Calculated properties

1. α-cristobalite SiO$_2$(101) at a surface fluorine coverage of 4.9 nm⁻², surface F atom (bonded to Zr of the adsorbate; 0.4 Å above the adsorbate-free surface's top heavy atom) beside reacted Zr(NMe2)4 (split into C6H18FN3Zr (with F from the slab, on O and Si) and C2H6N (on Si)), adsorbate coverage of 0.61 per nm²: r2SCAN on r2SCAN+rVV10 geometries (remark: other products may be lower) Bader charge of F (ground state) -0.72 e, Bader charge of F (with the core hole, counting its charge) 0.00 e
2. gallium zinc oxide (amorphous, 1 Ga per 2 Zn), O atom (bonded to 1 Ga and 2 Zn; 3.31 Å from the defect) at an O vacancy holding one H (charge -1; as H on metal; the missing O was bonded to 1 Ga and 3 Zn; nearest metals Zn at 1.8 Å, Zn at 1.9 Å, Zn at 1.9 Å, Ga at 2.3 Å and Zn at 3.2 Å): LAK on r2SCAN geometries (remark: such values missed their lab check; a learned potential made the glass; metals trap two of the electrons, and in HSE06 such forms are almost never as stable as charge +1) quadrupole coupling C_Q of ¹⁷O -3.27 MHz
3. additional rhodium atom in the amorphous LaAlO$_3$ matrix, +1 charge state, average over supercells: DFT (r2SCAN) (remark: a learned potential made the glass) Bader charge of Rh (at the transition state of migration) 0.44 e, net spin moment (at the transition state of migration) 0.0 μB, distance from Rh to its nearest atom (at the transition state of migration) 2.00 Å, strain energy of the glass (at the transition state of migration) 2.42 eV
4. substitutional Sc on an Al site near the amorphous Al$_2$O$_3$/amorphous InGaZnO$_4$ interface, 0.5 Å into the amorphous Al2O3 from interface 2, at a site bonded to 4 O, Fermi level at the VBM of amorphous InGaZnO4, against hcp Sc and fcc Al: HISS (remark: one site in one model; a hybrid's energy for a metal is a doubtful reference; not checked against measurements) formation energy (charge 0) -0.43 eV
5. the reaction Al(C2H5)(CH3)* → Al(CH3)* + C2H5* on Al-terminated D023-ZrAl3(110): harmonic transition-state theory on r2SCAN+rVV10//rev-vdW-DF2 (remark: the same calculation in rev-vdW-DF2 missed its lab check on barriers) log10 of the forward rate constant in s⁻¹ (200 °C) 13.0, log10 of the forward rate constant in s⁻¹ (300 °C) 13.0, log10 of the forward rate constant in s⁻¹ (400 °C) 12.9, log10 of the backward rate constant in s⁻¹ (300 °C, per site at unit coverages) 10.4
6. α-AlF3(01-12) at its sixfold site, ligand transfer F* + BBr3 → Br* + BFBr2, which hands Br to a top Al atom (originally bonded to 6 F), 1.92 nm² cell: rev-vdW-DF2//r2SCAN+rVV10 (remark: not checked against measurements) energy of the most strongly bound state found (relative to the separated reactants) -1.20 eV, reaction energy (from the most strongly bound state found to the separated products) 0.94 eV
7. polar orthorhombic (Pca21) ZrO$_2$ with Sr on 3.12% of the cation sites and Nb on 6.25% of the cation sites, fully relaxed, one Zr$_{29}$Nb$_2$SrO$_{64}$ special quasirandom structure (SQS), single-domain, x_1 along the long axis and x_3 along P, with P referenced to fluorite: r2SCAN+rVV10 (remark: not checked against measurements) elastic constant C44 84 GPa, elastic constant C55 85 GPa, elastic constant C66 121 GPa
8. beta-Ga2O3 (space group C2/m), Fe on Ga's site next to Mg on Ga's site, in its lowest form at each charge: DD-r2SCAN (remark: not checked against measurements) transition level above valence band (+1/0) 0.97 eV, pressure coefficient of the transition level's height above the valence band (+1/0) 16 meV/GPa, pressure coefficient of the transition level's depth below the conduction band (+1/0) 29 meV/GPa
9. magnesium oxide MgO (space group Fm$\bar{3}$m, no. 225), (111) face, outermost Mg atom on the Mg-terminated side of a relaxed O/Mg-terminated slab, 17.0 Å thick, 1×1 surface cell, interlayer spacing 1.21 Å at the cut: DFT (r2SCAN) (remark: may depend on the slab's thickness) outward displacement from the bulk site 0.01 Å, lateral displacement from the bulk site 0.00 Å, Bader charge 1.08 e, shortest Mg-O distance 2.101 Å, atomic magnetic moment 0.00 μB
10. Ir (space group Fm$\bar{3}$m, no. 225), adsorbed atomic H on the (111) surface, surface: vicinal (332) (unreconstructed), step: B (close-packed, triangular microfacet), terrace width: 12.5 Å, coverage: 1 H/8.1 Å of step, site: mid-terrace fcc hollow, coordination: 3 Ir_terrace: r2SCAN+rVV10 on rescaled PBEsol geometries (remark: not checked against measurements) energy relative to its best terrace site 0.08 eV
11. ZnEt2 adsorbed on bare anatase TiO2(001), coverage 0.78 per nm², reacted: split into ZnC2H5 (on O and Ti) and C2H5 (on Ti), 1 Zn-C bond opened: rev-vdW-DF2//r2SCAN+rVV10 (remark: not checked against measurements; the real surface's reconstruction is left out; the surface is metastable, as it has a lower form; other products may be lower) reactive adsorption energy from the gas (negative if exothermic) -1.57 eV
12. (110)-oriented silicon in which every top surface atom carries one H atom, etch step (*Si)SiCl3 → *SiCl + SiCl2(g) (SiCl2 leaving; once the site has reacted with 2 HCl), A$_{cell}$ = 1.25 nm²: transition-state theory on r2SCAN+rVV10 (remark: this method missed its lab check on barriers; a higher saddle may lie on the way; a lower path may exist; other bonds change too) log10 of the rate constant of crossing the barrier in s⁻¹ (25 °C) -3.0, log10 of the rate constant of crossing the barrier in s⁻¹ (250 °C) 3.8, log10 of the rate constant of crossing the barrier in s⁻¹ (600 °C) 7.4
13. Pt2Al3 (space group P-3m1), interstitial N next to a vacancy of Al, vacancy on the 1a Al site: r2SCAN + defect scattering theory (remark: not checked against measurements; only metastable, as the same atoms are lower as a pair) residual resistivity in the dilute limit (averaged over directions) 52.4 μΩ cm per at.%, residual resistivity in the dilute limit (along a) 36.9 μΩ cm per at.%, residual resistivity in the dilute limit (along c) 83.5 μΩ cm per at.%
14. unsaturated bond on a Si atom bonded to three other Si atoms, close to the interface of Si$_2$N$_2$O on Si(001), 1.0 Å into the Si from interface 2, total charge 0, reaction: Si• + HF → Si-F + H: r2SCAN+rVV10 (remark: one path at one site in one model; not checked against measurements) reaction energy from separated reactants to separated products 0.41 eV
15. amorphous In-Ga-Zn-O (In:Ga:Zn = 1:2:1), O atom (neighbours Ga at 1.81 Å (which has 4 O), Zn at 1.95 Å (4 O), In at 2.19 Å (6 O)), quenched sample no. 7, free of defects, convolved with a 1 eV broadening function, energies calibrated on the observed peak of ZnO: LAK with a full core hole on r2SCAN geometries (remark: such values missed their lab check; a learned potential made the glass) onset of the O K-edge absorption (where the cross-section reaches 0.25 Mb) 532.13 eV, centroid of the O K-edge absorption (over 528 to 548 eV) 538.33 eV, peak energy of the O K-edge absorption (1st of 4 peaks) 533.8 eV, peak energy of the O K-edge absorption (2nd of 4 peaks) 537.6 eV, peak energy of the O K-edge absorption (3rd of 4 peaks) 542.7 eV, peak energy of the O K-edge absorption (4th of 4 peaks) 545.0 eV
16. uncovered (110) face of tantalum, surface Ta atom (bonded to H and 10 Ta; level with the adsorbate-free surface's top heavy atom; one of 2 alike) beside reacted HBr (split into Br (on Ta) and H (on Ta)), adsorbate coverage of 0.81 per nm²: RPBE ΔSCF on r2SCAN+rVV10 geometries (remark: other products may be lower) core-level Ta 4f7/2 binding energy (from the Fermi level, calibrated to one measured line) 21.90 eV, core-level Ta 4f7/2 binding-energy shift (relative to the substrate's own line) 0.33 eV
17. reactant complex of the gas-phase oxidative addition Ru(PhEt) + PH3 → RuH(PhEt)(PH2), triplet; PhEt: ethylbenzene: ωB97X-D3(BJ) P-H distance (bond that the reaction breaks) 1.42 Å, P-H Mayer bond order (bond that the reaction breaks) 0.93, Ru-P distance (bond that the reaction forms) 2.28 Å, Ru-P Mayer bond order (bond that the reaction forms) 0.87, Ru-H distance (bond that the reaction forms) 3.22 Å, Ru-H Mayer bond order (bond that the reaction forms) 0.02
18. amorphous In-Zn oxide (In:Zn = 2:1), Zn atom (bonded to 3 O; to 4 O without the defect; 2.27 Å from the defect) at an O vacancy (charge 0; the missing O was bonded to 1 In and 3 Zn; nearest metals Zn at 1.9 Å, In at 2.2 Å, Zn at 2.3 Å, Zn at 2.3 Å and In at 3.3 Å): HSE06 on r2SCAN geometries (remark: such values missed their lab check; a learned potential made the glass; includes a lasting rearrangement of the glass) quadrupole coupling C_Q of ⁶⁷Zn -7.7 MHz
19. gallium zinc oxide (amorphous, 1 Ga per 5 Zn), Zn atom (bonded to 4 O and 1 H; to 4 O without the defect; 1.88 Å from the defect) at an O vacancy with one H 2.8 Å away (charge -1; as H on metal; the missing O was bonded to 1 Ga and 2 Zn; the metals nearest to the vacant site are Zn at 1.5 Å, Ga at 1.6 Å, Zn at 1.9 Å, Zn at 3.2 Å and Zn at 3.5 Å): HSE06 on r2SCAN geometries (remark: such values missed their lab check; a learned potential made the glass; metals trap two of the electrons, and in HSE06 such forms are almost never as stable as charge +1) quadrupole coupling C_Q of ⁶⁷Zn -10.0 MHz
20. Te_P-doped InAlP$_2$ (P-4m2) at 6.25% site fraction, 1.4×10²¹ Te/cm³, periodically doped ordered alloy, neutral impurities, r2SCAN cell parameters from before doping, excluding SOC: TASK on r2SCAN geometries (remark: the same calculation in HSE06 missed its lab check) optical effective mass (undoped host with as many electrons in rigid bands) 0.455 m_e, unscreened plasma energy (undoped host with as many electrons in rigid bands) 2.03 eV
21. gas-phase ligand-exchange reaction Ti(CH$_3$)Cl$_3$ + BCl$_3$ → TiCl$_4$ + BCl$_2$CH$_3$: ωB97X-D3(BJ) Ti-C distance (reacting bond in the first reactant) 2.01 Å, Ti-C Mayer bond order (reacting bond in the first reactant) 1.20, Hirshfeld charge on the Ti in the first reactant 0.45 e, B-Cl distance (reacting bond in the second reactant) 1.74 Å, B-Cl Mayer bond order (reacting bond in the second reactant) 1.33, Hirshfeld charge on the B in the second reactant 0.16 e
22. amorphous In-Ga-Zn-O (In:Ga:Zn = 1:3:6), Ga atom (bonded to 4 O; 3.34 Å from the defect) at an O vacancy (charge +2; the missing O was bonded to 1 In and 3 Zn; nearest metals Zn at 2.0 Å, Zn at 2.0 Å, In at 2.4 Å, Zn at 2.5 Å and Zn at 2.9 Å): DFT (r2SCAN) (remark: not checked against measurements; a learned potential made the glass; without the cell's charged background, about 0.2 eV higher per unit of positive charge; with the core hole its sign may differ) initial-state Ga 1s binding-energy shift (relative to its element's mean in the defect-free film) -0.31 eV, initial-state Ga 1s binding-energy shift (relative to the same atom without the defect) 0.04 eV
23. the reaction RhH(PF3)4(g) + 1/4 O2(g) → Rh(s) + 4 PF3(g) + 1/2 H2O(g): RPBE//rev-vdW-DF2 (remark: this method missed its lab check, putting depositions too far uphill) electronic reaction energy 0.37 eV, reaction free energy with each gas at 1 bar (200 °C) -2.23 eV, reaction free energy with each gas at 1 bar (300 °C) -2.74 eV, reaction free energy with each gas at 1 bar (400 °C) -3.23 eV
24. (110)-oriented germanium in which every top surface atom carries one H atom, etch step (*Ge)(*GeH)2Ge(OCH3) + HCl(g) → (*Ge)(*GeH)GeCl(OCH3) + *GeH2 (HCl breaking the Ge-Ge chain bond), A$_{cell}$ = 1.36 nm²: HSE06-D3(BJ)//r2SCAN+rVV10 (remark: r2SCAN+rVV10 missed its lab check on barriers) activation barrier (from the adsorbed state) 1.97 eV, transition-state energy (relative to the separated reactants) 1.61 eV, reverse barrier 1.08 eV
25. HF-mediated Ta–O bond scission in the Ta$_2$O$_5$ model cluster TaO(OH)$_2$-OTaO(OH)$_2$ in water, +1 explicit H₂O, etchant 1 mol/L, metal coordinates the incoming group first: LC-ωPBE-D3(BJ)/SMD//B3LYP-D4 (remark: this method missed its lab check; the metal has fewer neighbors than in many solids, so may react far more easily than its film; the metal may hold too few waters; ωB97M-V's barriers on metals are below measured ones; forms with a further bridge, which can be much lower, were left out) Gibbs energy barrier at 25 °C (largest rise from the reactants or any minimum reached first) 58.5 kJ/mol, log10 of the Eyring rate per bond in s⁻¹ (25 °C, 1 mol/L of etchant) 2.5
26. the aqueous cleavage of the Si-Ge bond of SiH2(OH)-GeH3 (a cluster model of SiGe) by HF2⁻ with NH4⁺, 3 further explicit waters, etchant at 1 mol/L, its parts already together, associative path: r2SCAN-D4/SMD//B3LYP-D4 (remark: this method missed its lab check) Gibbs energy of the product complex relative to the separated reactants (25 °C) -85.2 kJ/mol
27. amorphous In-Ga-Zn oxide (In:Ga:Zn = 3:1:2), O atom (bonded to 3 In and 1 Zn; 3.02 Å from the defect) at an O vacancy (charge 0; the missing O was bonded to 4 In; nearest metals In at 2.0 Å, In at 2.1 Å, In at 2.2 Å, In at 2.6 Å and Ga at 3.5 Å): DFT (r2SCAN) (remark: not checked against measurements; a learned potential made the glass; includes a lasting rearrangement of the glass; with the core hole its sign may differ) initial-state O 1s binding-energy shift (relative to its element's mean in the defect-free film) 0.41 eV, initial-state O 1s binding-energy shift (relative to the same atom without the defect) 0.32 eV
28. substitutional N on an O site near the amorphous HfO$_2$/amorphous InGa$_3$Zn$_2$O$_8$ interface, d$_{int}$ = 0.6 Å (in a-InGa$_3$Zn$_2$O$_8$, from interface #1): DFT (r2SCAN) (remark: one site in one model; one charge is only metastable; the glass itself may hold the carrier; includes a wider rearrangement of the stack; the same calculation in HSE06 missed its lab check) transition level above valence band of amorphous InGa3Zn2O8 (+2/+1) 1.86 eV, transition level above valence band of amorphous InGa3Zn2O8 (+1/0) 1.99 eV, transition level above valence band of amorphous InGa3Zn2O8 (+1/-1) 1.81 eV
29. O substituting for N at the Σ13 (510)[001] symmetric tilt grain boundary in rock-salt TiN, Γ = 1/0.91 atoms/nm²: RPBE (remark: not checked against measurements) segregation energy from a substitutional site in bulk TiN (negative if bound) (most stable site) -0.41 eV
30. gaseous W(CO)4(thf), name: tetracarbonyl(tetrahydrofuran)tungsten: B2GP-PLYP-D3(BJ)//ωB97X-D3(BJ) (remark: not checked against measurements) vertical ionization energy 7.40 eV, adiabatic ionization energy 7.22 eV, vertical electron affinity 0.69 eV, adiabatic electron affinity 1.03 eV, anion vertical detachment energy 1.48 eV
31. clean Si(001)-2×1 whose outermost atomic layer is P, neutral S atom on Si's site, in-plane supercell area 2.36 nm²: r2SCAN+rVV10 (remark: this method missed its lab check; may include the trapping of the dopant's carrier) segregation energy from the ninth atomic layer to the third atomic layer (under a dimer row) (negative if favourable) -0.26 eV, segregation energy from the ninth atomic layer to the fourth atomic layer (under a dimer row) (negative if favourable) -0.09 eV, segregation energy from the ninth atomic layer to the sixth atomic layer (negative if favourable) -0.03 eV
32. pristine (10$\bar{1}$0) face of AlN, ordered monolayer of the alcohol C8H18O (R-OH → RO* + H*, R = octyl, H* on a surface anion): r2SCAN+rVV10 on rev-vdW-DF2 geometries (remark: this kind of calculation missed its lab check) packing density with the lowest energy per molecule (out of 2.59, 3.24 and 4.32) 2.59 molecules/nm²